DFT results

cubic Pt (Fm-3m), open [11-2] step on the (111) surface, unreconstructed, one layer high | LDA on rescaled PBEsol geometries (remark: the same calculation in r2SCAN+rVV10 missed its lab check) | step-edge energy per unit length normalised by that of the close-packed B-type edge (triangular microfacet): 1.43 | E_step per unit length (extrapolated to L → ∞ from terrace widths L = 5.5–13.8 Å): 152.3 meV/Å